Ca2Ti2SnO8 (C2/m) by HSE06 -> shortest Ti–X distance (X in the first shell) 1.883 angstrom, maximum distance from Ti to its first-shell neighbors 2.123 angstrom
Zr5S4 (I4/m), +0.75% biaxial strain in the (001) plane by r²SCAN -> (001) out-of-plane strain -0.587 %
Ca2 Cu4 Ge3 Sc1 (P-4m2) by MACE-MPA-0 (machine-learned potential) -> formation enthalpy -0.39 eV atom⁻¹
Ca1 In1 N1 O1 (Pca2<sub>1</sub>) by SevenNet-l3i5 (machine-learned potential) -> Hill-averaged shear modulus G<sub>H</sub> 29.15 GPa, aggregate Young's modulus Y (VRH) 78.72 GPa, Poisson's ratio (Voigt–Reuss–Hill average) 0.350, longitudinal sound velocity v<sub>l</sub> (polycrystalline) 5.308 km/s, transverse elastic wave velocity in the polycrystal 2.548 km/s, Θ<sub>D</sub> (elastic) 331.1 K
Al5 Ir6 Si1 (Cmmm) by SevenNet-l3i5 (machine-learned potential) -> volume 13.7 Å3/atom
Au2 Ni7 (P-62m) by PBEsol -> formation enthalpy 0.18 eV atom⁻¹
Bi2 K1 Pb2 Rb1 (P3m1) by r²SCAN -> volume 41.4 Å3/atom
Be1 Cd3 S4 (I-42m) by LDA -> directional harmonic mean hole mass ⟨1/m<sub>h</sub>*⟩⁻¹ 0.343 m_e